Simulation summary

Compound; Space group; Case; Functional; Result
MgHf3N4; Pm-3m; -; AM05; E_form -1.7 eV/atom
SiGeO4; P1; at 2 GPa; DD-PBE0+SOC; calculated E_g (direct) 8.696 eV